compound & space group & case & method & refractive index at 775 nm (for photon energies below the direct gap) & birefringence at 775 nm (if below the direct band gap) \\
\hline
tetragonal YBiO$_{2}$I$_{2}$ & P4mm & gap: HSE06, wavelength: 775, thickness: 500 & r2SCAN with independent particles and HSE06's gap, at 775 nm & 2.46 & 0.181 \\